Computed values

[r2SCAN] PdSr2Si3 [P6/mmm]: unscreened intraband plasma energy = 2.98 eV, lowest bulk plasmon energy = 13.31 eV, solar absorptivity of the opaque material = 57 %, visible transmittance T_vis at a film thickness of 10 nm = 39 %, spectral width of the hyperbolic regime = 0.00 eV, mean imaginary dielectric constant ε₂ due to interband transitions at wavelengths of 800 to 2500 nm = 17
[r2SCAN] La3Si4 [Cmcm]: unscreened intraband plasma energy = 2.48 eV, unscreened plasma energy (minimum over polarisation directions) = 1.92 eV, lowest bulk plasmon energy = 13.66 eV, solar absorptivity of the opaque material = 45 %, visible transmittance T_vis at a film thickness of 10 nm = 20 %, spectral width of the hyperbolic regime = 0.00 eV